Simulation summary

Formula  Case  Functional  Remark  Result
uncoated AlN(10-10) substrate  ordered monolayer of the sulfonic acid C10H5F17O3S (R-SO3H → RSO3* + H*, R = 1H,1H,2H,2H-perfluorodecyl, H* on a surface anion), packing density 3.24 molecules/nm², 1 per supercell  r²SCAN+rVV10 on rev-vdW-DF2 geometries  this kind of calculation missed its lab check; such changes were mostly too negative  change in work function on coating (the step in the vacuum level, with no band bending) 0.09 eV
uncoated RuAl(110) substrate  ordered monolayer of the sulfonic acid C18H38O3S (R-SO3H → RSO3* + ½ H2, R = octadecyl), packing density 3.99 molecules/nm², 1 per supercell  r²SCAN+rVV10 on rev-vdW-DF2 geometries  this kind of calculation missed its lab check; r2SCAN+rVV10's magnetism here may be an artefact; such changes were mostly too negative  change in work function on coating 0.27 eV
uncoated Cu2O(111) substrate  ordered monolayer of the amine C10H6F17N (R-NH2 → RNH2*, R = 1H,1H,2H,2H-perfluorodecyl), packing density 2.15 molecules/nm², 2 per supercell  BEEF-vdW on rev-vdW-DF2 geometries  this kind of calculation missed its lab check; such changes were mostly too negative; a non-stoichiometric surface may be more stable; includes a rearrangement of the surface  change in work function on coating (the step in the vacuum level, with no band bending) -1.33 eV
bare m-ZrO2(-111) surface  ordered monolayer of the carboxylic acid C7H5F9O2 (R-COOH → RCOO* + H*, R = 1H,1H,2H,2H-perfluorohexyl, H* on a surface anion), packing density 2.25 molecules/nm², 1 per supercell  BEEF-vdW on rev-vdW-DF2 geometries  this kind of calculation missed its lab check; such changes were mostly too negative  change in work function on coating (the step in the vacuum level, with no band bending) -0.61 eV
bare ZnO(10-10) in the wurtzite structure  ordered monolayer of the thiol C11H25NS (R-SH → RS* + H*, R = 11-aminoundecyl, H* on a surface anion), packing density 2.98 molecules/nm², 1 per supercell  BEEF-vdW on rev-vdW-DF2 geometries  this kind of calculation missed its lab check; such changes were mostly too negative  change in work function on coating (the step in the vacuum level, with no band bending) -0.82 eV
bare Pt(111)  ordered monolayer of the alcohol C10H5F17O (R-OH → RO* + ½ H2, R = 1H,1H,2H,2H-perfluorodecyl), 2.5 molecules per nm², 1 per cell  BEEF-vdW on rev-vdW-DF2 geometries  this kind of calculation missed its lab check; such changes were mostly too negative  change in work function on coating 0.31 eV
bare tetragonal SrTiO3(001), SrO-ended  ordered monolayer of the thiol C4H10S (R-SH → RS* + H*, R = butyl, H* on a surface anion), packing density 4.95 molecules/nm², 3 per supercell  rev-vdW-DF2  this kind of calculation missed its lab check; such changes were mostly too negative; protons moved, so the layer isn't quite the equation's product  change in work function on coating (the step in the vacuum level, with no band bending) 1.92 eV
bare (101) surface of anatase TiO2  ordered monolayer of the sulfonic acid C4H10O3S (R-SO3H → RSO3* + H*, R = butyl, H* on a surface anion), packing density 2.58 molecules/nm², 1 per supercell  BEEF-vdW on rev-vdW-DF2 geometries  this kind of calculation missed its lab check; such changes were mostly too negative  change in work function on coating (the step in the vacuum level, with no band bending) -1.03 eV